Computed values

(101̄) Ta₂S₃ surface [P2₁/m, No. 11], terminated by S over S and S
functional: r²SCAN
perpendicular relaxation of the outermost sulfur atoms away from the slab's central plane: -0.07 angstrom

(011̄5) delafossite CuFeO₂ surface [R3̄m, No. 166], terminated by half a plane of Cu over O
functional: r2SCAN+U
perpendicular relaxation of the outermost copper atoms away from the slab's central plane: -0.71 angstrom

Pb(OH)Cl [Pnma], (101) surface, ending in Cl over H
functional: r²SCAN
perpendicular relaxation of the outermost chlorine atoms away from the slab's central plane: -0.17 angstrom

(111̄) pyroxene CaZnGe₂O₆ surface, terminated by Ge over O
functional: r²SCAN
perpendicular relaxation of the outermost germanium atoms away from the slab's central plane: -0.92 angstrom

Er(OH)3 [P63/m], (10-10) surface, ending in O over 2 H
functional: r²SCAN
perpendicular relaxation of the outermost oxygen atoms away from the slab's central plane: -0.01 angstrom

(100) Sr₈Rh₅ surface [Pm3̄m, No. 221], terminated by half a plane of Rh over 4 Sr
functional: r²SCAN
perpendicular relaxation of the outermost rhodium atoms away from the slab's central plane: -0.71 angstrom

Cs2NaInF6 [Fm-3m], (111) surface, ending in half a plane of Na over CsF3
functional: r²SCAN
perpendicular relaxation of the outermost sodium atoms away from the slab's central plane: -0.43 angstrom

(100) VGa surface [P4/mmm, No. 123], terminated by half a plane of V over Ga
functional: r²SCAN
perpendicular relaxation of the outermost vanadium atoms away from the slab's central plane: -0.39 angstrom